- ThTiBr4Cl4 (I-4): r²SCAN+rVV10 density 3.96 g/cm^3, E_compound − E_competing phases 156 meV atom⁻¹